{"compound": "magnesium substituted for nickel at the coincidence interface of NiAl(110) and oxygen-terminated alpha-quartz SiO₂(0001)", "system": "one solute per 1.74 nm² of interface, lattice-matched at 15:8 surface cells with a 30° twist, mismatch strain of 2.9% and 0.8% taken up by SiO₂", "method": "RPBE", "remark": "the same calculation in r2SCAN missed its lab check; an idealized interface, with no sites tried inside the SiO2; the partner has distorted; the conductor would break within itself first; the fracture surfaces are metastable; the bare oxygen-rich face may have a lower form", "Rice-Wang change in work of separation per solute atom, solute on the NiAl fracture surface (negative if embrittling) [eV]": 0.09}
{"compound": "amorphous In-Zn-O with In:Zn = 1:2", "system": "Zn atom (bonded to 4 O; 3.28 Å from the defect) at an O vacancy with one H 3.9 Å away (charge -1; as H on metal; the missing O was bonded to 1 In and 3 Zn; the metals nearest to the vacant site are In at 1.7 Å, Zn at 1.8 Å, In at 2.4 Å, In at 2.5 Å and Zn at 3.2 Å)", "method": "r²SCAN", "remark": "not checked against measurements; a learned potential made the glass; it may ionize in a larger cell; metals trap two of the electrons, and in HSE06 such forms are almost never as stable as charge +1; includes a lasting rearrangement of the glass; without the cell's charged background, about 0.2 eV higher per unit of positive charge; with the core hole its sign may differ", "Zn 1s binding energy shift without final-state effects, relative to the Zn average in the defect-free film [eV]": 0.02, "initial-state Zn 1s core-level binding energy shift relative to the same atom in the defect-free structure [eV]": 0.12}
{"compound": "w-aluminum nitride", "system": "(Ge_Al + O_N) complex, charge -1, spin 1/2, about C1 symmetry, nucleus: O with 3 Al at 1.77 to 1.84 Å, part of the defect, 2.59 Å from the atom with the most spin", "method": "HSE06", "remark": "this charge is never the stable one", "isotropic part of the ¹⁷O hyperfine tensor [MHz]": 3.69, "uniaxial hyperfine constant b of the oxygen-17 nucleus (A∥ = a + 2b) [MHz]": -3.66, "oxygen-17 quadrupole coupling constant (QCC) [MHz]": 4.03, "EFG asymmetry (V_xx − V_yy)/V_zz": 0.28, "Voronoi spin population of the atom [electrons]": 0.024, "integrated p spin density inside the atomic PAW sphere [electrons]": 0.012}
{"compound": "the gas-phase oxidative addition Ni(CO)3 + Cl2 → NiCl2(CO)3", "method": "ωB97X-D3(BJ)", "molar reaction entropy Δ_rS at T = 298 K and p = 1 bar [J/(mol K)]": -99.3, "zero-point energy difference (products minus reactants) [kJ mol⁻¹]": -2.1}
{"compound": "Si₂N₂O-on-silicon system with (001) substrate orientation", "system": "Si atom (bonded to 4 N at 1.70 to 1.84 Å; 1.9 Å from the defect's centre; 3.6 Å into the amorphous Si2N2O from the other interface) at an N vacancy (charge +1; 4.6 Å into the amorphous Si2N2O from the interface) in a stack", "method": "HSE06", "remark": "one small model of the interface", "q_Si (IAO, ground state) [e]": 1.48}
{"compound": "NH3 adsorbed on Mo(321) precovered with 2.7 CH2CHCH2 per nm²", "system": "1.11 nm² cell", "method": "optB88-vdW//rev-vdW-DF2", "remark": "the same calculation in rev-vdW-DF2 missed its lab check on clean surfaces", "adsorbate binding energy (negative = attractive) [eV]": -0.93, "ΔΔE_ads vs. clean surface (positive = weaker binding) [eV]": 0.25}
{"compound": "OH/α-quartz SiO₂(0001) (9.7 F nm⁻²)", "system": "associative (non-dissociative) adsorption at 0.70 nm⁻²", "method": "ωB97M-V//r2SCAN+rVV10", "remark": "not checked against measurements", "electronic adsorption energy ΔE_ads, exothermic negative [eV]": -0.23}
{"compound": "fcc Cu Σ19(331)[11̄0] STGB containing a solute Ru atom", "system": "substitutional for Cu in the GB plane, 1.11 nm² per solute", "method": "r²SCAN", "remark": "this method missed its lab check", "energy of the segregated solute minus that of the solute on a substitutional site in bulk Cu [eV]": 0.05}
{"compound": "B3 aluminum antimonide", "system": "Znᵢ, charge state q = 0", "method": "PBEsol", "remark": "its small supercell probably lowers the symmetry", "distance between Zn and its 4 nearest Al neighbours [angstrom]": 2.70, "spring constant along the Zn–Al axis for each of the 4 nearest Al atoms [eV/Å²]": 1.8, "distance between Zn and its 6 nearest Sb neighbours [angstrom]": 3.13, "spring constant along the Zn–Sb axis for each of the 6 nearest Sb atoms [eV/Å²]": 0.9}
{"compound": "4H-SiC", "space_group": "P63mc", "system": "Be on Si's site next to Ti on Si's site, on the hexagonal site of Si and the quasi-cubic site of Si, net spin 2 μB at charge 0 and 1 μB at charge -1", "method": "HISS", "remark": "the spin is unsure; such values missed their lab check", "emission FWHM at 0 K for electron capture in charge state 0 [eV]": 0.48}
{"compound": "amorphous Ga-Zn oxide (Ga:Zn = 1:5)", "system": "O atom (bonded to 3 Zn; to 4 Zn without the defect; 3.50 Å from the defect) at an O vacancy (charge +2; the missing O was bonded to 1 Ga and 3 Zn; nearest metals Zn at 2.0 Å, Zn at 2.4 Å, Zn at 2.6 Å, Ga at 2.6 Å and Zn at 3.0 Å)", "method": "r²SCAN", "remark": "not checked against measurements; a learned potential made the glass; without the cell's charged background, about 0.2 eV higher per unit of positive charge; with the core hole its sign may differ", "O 1s binding energy shift without final-state effects, relative to the O average in the defect-free film [eV]": -0.83, "initial-state O 1s core-level binding energy shift relative to the same atom in the defect-free structure [eV]": -0.56}
{"compound": "boron arsenide", "space_group": "F4̄3m", "system": "substitutional O on the As site at the B-core 90° Shockley partial, Burgers vector 1/6⟨112⟩, line along ⟨110⟩, glide plane (111), core structure: glide set, with the double-period reconstruction, one defect per 13.5 Å of line", "method": "HSE06 on r2SCAN geometries", "remark": "not checked against measurements; an electronic state is unsure", "most stable charge state at the dislocation core with the Fermi level at mid-gap [e]": 1, "most stable charge state in the bulk with the Fermi level at mid-gap [e]": 0.00, "ε(+1/0) − E_VBM in the bulk [eV]": 0.44, "ε(0/-1) − E_VBM in the bulk [eV]": 0.98}
{"compound": "aqueous Al(OH)F(H₂O)-NHAl(OH)₂(H₂O) + HF reaction (Al–N cleavage, AlN cluster model)", "system": "3 additional explicit waters, etchant concentration 1 mol/L, via initial coordination of the entering group to the metal", "method": "r2SCAN-D4/SMD//B3LYP-D4", "remark": "this method missed its lab check; includes the metal's uptake of water; the metal may hold too few waters; forms with a further bridge, which can be much lower, were left out", "Gibbs energy change ΔG for forming the prereaction complex from the separated reactants at 25 °C [kJ mol⁻¹]": -38.3, "ΔG of TS1 for Al-F bond formation at 25 °C with respect to the separate reactants [kJ mol⁻¹]": -0.5, "G_rel of the intermediate after coordination of a new non-water ligand to the metal and before bond cleavage (25 °C, reference: separated reactants) [kJ mol⁻¹]": -59.2, "Gibbs free energy of TS2 (Al–N bond cleavage) relative to the separated reactants at 25 °C [kJ mol⁻¹]": -9.0, "Gibbs free energy change from the separated reactants to the product complex at 25 °C [kJ mol⁻¹]": -99.3}
{"compound": "hydroxylated m-HfO₂(1̄11) with 2.3 terminal and 2.3 bridging OH groups per nm²", "system": "band of the antisymmetric C-H stretch of CH3 bonded to Al and Hf (one mode per cell) at the reacting site after the step O-H* + AlMe3 → O-AlMe2* + CH4, in-plane cell area of 1.3 nm²", "method": "r2SCAN+rVV10", "remark": "such values missed their lab check in r2SCAN+rVV10; the product may have lower forms", "wave number (harmonic) [cm-1]": 3095, "Morse-corrected vibrational frequency [cm-1]": 2966, "harmonic frequency of the deuterated isotopologue (D replacing H) [cm-1]": 2284}
{"compound": "CH₃CCH on the (001) face of Al/Cu-terminated η2-CuAl in the b < c < a setting", "method": "rev-vdW-DF2", "remark": "this method missed its lab check", "adsorbate binding energy (negative = attractive) [eV]": -1.94, "ΔE_form (ref. CH₄(g) and H₂(g)) [eV]": 2.89}
{"compound": "amorphous In-Ga oxide (In:Ga = 1:1)", "system": "O atom (bonded to 1 In and 2 Ga; 3.99 Å from the defect) at interstitial H (charge +1; as a hydroxyl; nearest metals In at 2.4 Å, Ga at 2.4 Å, Ga at 2.5 Å, In at 2.6 Å and In at 3.8 Å)", "method": "LAK on r2SCAN geometries", "remark": "such values missed their lab check; a learned potential made the glass", "¹⁷O quadrupolar coupling constant C_Q [MHz]": 5.69}
{"compound": "amorphous In2O3", "system": "In atom (bonded to 6 O; 2.50 Å from the defect) at interstitial H (charge +1; as a hydroxyl; nearest metals In at 2.4 Å, In at 2.4 Å, In at 2.5 Å, In at 2.7 Å and In at 3.5 Å)", "method": "r²SCAN", "remark": "such values missed their lab check, which had only other elements; a learned potential made the glass; the structure isn't a minimum in HSE06", "¹¹⁵In C_Q [MHz]": 93, "electric-field-gradient (EFG) asymmetry η": 0.23}
{"compound": "single Cl atom inserted into amorphous Mo₂C", "system": "in one cell, at the highest saddle of the easiest endless path, with nearby atoms Mo 2.22, Mo 2.29, Mo 2.29, Mo 2.48, Mo 2.62 Å away, without zero-point energy", "method": "PBEsol on rescaled r2SCAN geometries", "remark": "not checked against measurements; an unconverged hop may be higher; for H in metallic glasses such barriers are mostly above the measured ones; a learned potential made the glass", "activation energy Q_p for permeation from gaseous Cl₂ on a per-atom basis [eV]": 4.56}
{"compound": "Ru", "space_group": "P63/mmc", "system": "randomly placed Ge atoms on Ru sites, 3.1 per 100 lattice sites", "method": "PBEsol", "atomic RMSD from ideal lattice sites [angstrom]": 0.03, "ε_max, largest principal strain against the volume-matched perfect crystal, in any cell, ±2 pp [%]": 0.2}
{"compound": "a-Al₂O₃ with OH coverage of 7.2 nm⁻²", "system": "O atom (bonded to C and Si; one of 2 alike) of intact adsorbed (3-aminopropyl)triethoxysilane, adsorbed at an areal density of 0.45/nm²", "method": "PBEsol ΔSCF on r2SCAN+rVV10 geometries", "remark": "not checked against measurements; one small patch, and a learned potential made the glass; the surface is metastable, as it has a lower form", "core-level O 1s binding-energy shift (relative to O bonded to C and Si in gaseous APTES) [eV]": -0.04}
{"compound": "a free-standing (100) film of 6 cation layers cut from polar orthorhombic (Pca21) Hf0.5Zr0.5O2", "system": "polar axis c, Hf and Zr in alternate planes, 1×2 cell, bare, doped with 1 Y for Hf and 1 interstitial H per 51 Å² cell, dopants in the outermost cation layer at the face with the lower vacuum level before doping", "method": "r2SCAN+rVV10", "remark": "not checked against measurements; the doped film is only metastable", "Y solution energy with bixbyite Y₂O₃ and H₂O as sources and monoclinic HfO₂ as sink [eV per Y]": -1.503, "change in vacuum level difference upon doping (initially higher-E_vac face minus initially lower-E_vac face) [eV]": 1.24}
{"compound": "the gas-phase protolysis Ir(cod)Cp + HI → Ir(cod)I + CpH", "system": "cod: 1,5-cyclooctadiene", "method": "ωB97M-V//ωB97X-D3(BJ)", "remark": "this method missed its lab check on transition metals' reaction enthalpies", "enthalpy change of the reaction at 298 K [kJ mol⁻¹]": 87.4, "Gibbs free energy change for the reaction at 100 °C and 1 bar [kJ mol⁻¹]": 72.1, "Gibbs free energy change for the reaction at 200 °C and 1 bar [kJ mol⁻¹]": 68.3, "Gibbs free energy change for the reaction at 300 °C and 1 bar [kJ mol⁻¹]": 64.7, "Gibbs free energy change for the reaction at 400 °C and 1 bar [kJ mol⁻¹]": 61.4}
{"compound": "Zn_3 on clean RuAl(110)", "system": "energetically preferred flat adsorption geometry", "method": "PBEsol", "shortest Zn-Zn bond length in the cluster [angstrom]": 2.95, "d_min to surface Ru [angstrom]": 2.43, "q_B(cluster) [e]": 0.32, "net Hirshfeld spin moment of the cluster [μ_B]": 0.0, "adhesion energy of the cluster to the support, without cluster relaxation energy (positive = attractive) [eV]": 6.01}
{"compound": "clean monoclinic ZrO₂(1̄11) slab", "system": "N atom (bonded to 2 C and Zr, and to Zr of the surface; one of 3 alike) of intact adsorbed ZrCp(NMe2)3, adsorbed at an areal density of 0.75/nm²", "method": "r2SCAN on r2SCAN+rVV10 geometries", "Bader charge on N in the ground state [e]": -1.28, "final-state partial charge on N from Bader analysis, including the charge of the core hole [e]": -1.21, "gain in QTAIM electron population of the adsorbate due to the core hole (exaggerates the charge transfer)": 0.20, "full span of initial-state N 1s XPS shifts within the set of like atoms (highest − lowest) [eV]": 0.38}
{"compound": "interstitial H near SiO₂-covered polar faces of Al₀.₂₅Ga₀.₇₅N", "system": "0.0 Å into the amorphous SiO2 from interface 2, the N face, (000-1), of Al0.25Ga0.75N against SiO2, bonded to 1 O at charge +1, bonded to 1 N at charge -1", "method": "TASK", "remark": "one site in one model; a metastable level in HSE06; the H stays a proton, with its electrons on the stack's own atoms; its depth differs with its charge; the same calculation in HSE06 missed its lab check", "(+1/0) charge transition level above the VBM of Al₀.₂₅Ga₀.₇₅N [eV]": 2.68}
{"compound": "reaction Rh(hfac)(CO)2(g) + 5/2 H2(g) + 5 O2(g) → Rh(s) + 7 CO2(g) + 6 HF(g)", "system": "hfac: hexafluoroacetylacetonate", "method": "ωB97M(2) with measured sublimation enthalpies", "remark": "the same calculation in ωB97M-V missed its lab check", "ΔH_r at 298 K [eV]": -25.51}
{"compound": "amorphous InGaZnO4 with 6.9 OH per nm²", "system": "band of the Hf-Cl stretch of Cl bonded to Hf (the higher in wavenumber of 2 such; one mode per cell) at the reacting site before the step O-H* + O-HfCl3* → (O)2HfCl2* + HCl (earlier: HfCl4 binds at O-H and loses Cl as HCl), 1.2 nm² cell", "method": "PBEsol", "remark": "not checked against measurements; one small patch, and a learned potential made the glass", "infrared band strength per cell for out-of-plane polarisation [km/mol]": 31}
{"compound": "In-Ga-Zn oxide (amorphous, 10:1:1 metal atomic ratio)", "system": "O atom (bonded to 2 In and 1 Ga; 3.59 Å from the defect) at an O vacancy with one H 2.7 Å away (charge -1; as H on metal; the missing O was bonded to 3 In; the metals nearest to the vacant site are Ga at 1.6 Å, In at 2.1 Å, In at 2.1 Å, In at 2.2 Å and In at 3.9 Å)", "method": "r²SCAN", "remark": "not checked against measurements; a learned potential made the glass; it may ionize in a larger cell; metals trap two of the electrons, and in HSE06 such forms are almost never as stable as charge +1; without the cell's charged background, about 0.2 eV higher per unit of positive charge; with the core hole its sign may differ", "O 1s binding energy shift without final-state effects, relative to the O average in the defect-free film [eV]": 0.15, "initial-state O 1s core-level binding energy shift relative to the same atom in the defect-free structure [eV]": -0.01}
{"compound": "clean TiN(100) slab", "system": "surface Ti atom (bonded to 5 N, and to Cl of the adsorbate; 0.1 Å below the adsorbate-free surface's top heavy atom; one of 4 alike) beside the adsorbed product of the step Si2Cl6 → SiCl3* + SiCl3* (SiCl3 = trichlorosilyl), adsorbed at an areal density of 0.86/nm²", "method": "r2SCAN on r2SCAN+rVV10 geometries", "remark": "the product may have lower forms", "Bader charge on Ti in the ground state [e]": 1.86, "final-state partial charge on Ti from Bader analysis, including the charge of the core hole [e]": 1.48}
{"compound": "niobium phosphide", "space_group": "I4₁md", "system": "substrate-free layer, 1.75 nm thick, parallel to the (112) plane, asymmetric slab of 16 atomic layers, Nb-terminated top surface, T = 300 K, transport along [11̄0]", "method": "r²SCAN", "remark": "not checked against measurements; magnetic here, unlike the bulk, perhaps spuriously; functionals differ widely on its moments", "G_ball/W (ΔE_F = -0.2 eV) [G₀/nm]": 1.76, "G_ball/W (ΔE_F = -0.1 eV) [G₀/nm]": 2.15, "G_ball/W (ΔE_F = +0.1 eV) [G₀/nm]": 2.65, "G_ball/W (ΔE_F = +0.2 eV) [G₀/nm]": 3.57}
{"compound": "unmodified platinum (111)", "system": "ordered monolayer of the phosphonic acid C11H25O4P (R-PO(OH)2 → RPO3H* + ½ H2, R = 11-hydroxyundecyl)", "method": "rev-vdW-DF2", "remark": "not checked against measurements; a small difference, which magnifies errors", "differential reaction energy per molecule from 3.75 to 4.28 molecules/nm² (negative = favorable) [eV]": -1.7}
{"compound": "neutral complex [LaF₂(OH)(H₂O)₄] in water", "system": "capped-octahedral structure, singlet spin state", "method": "ωB97M-V/SMD//B3LYP-D4 with 12 explicit outer waters", "summed IAO partial charge of the outer waters [e]": -0.18}